Calculated properties

At the rev-vdW-DF2 level, the cod* + O* → cyclo[CCH$_2$CH$_2$CHCHCH$_2$CH$_2$CH]* + OH* step on an Ir(100) slab (cod: 1,5-cyclooctadiene) (remark: this method missed its lab check) shows a transition-state energy relative to the separately adsorbed reactants of 0.75 eV.
According to RPBE//rev-vdW-DF2, CpRh(COD)* + O* -> CpRh(cyclo[CCH$_2$CH$_2$CHCHCH$_2$CH$_2$CH])* + OH* on rhodium(100) (cod: 1,5-cyclooctadiene) has a transition-state energy relative to the separately adsorbed reactants of 1.68 eV.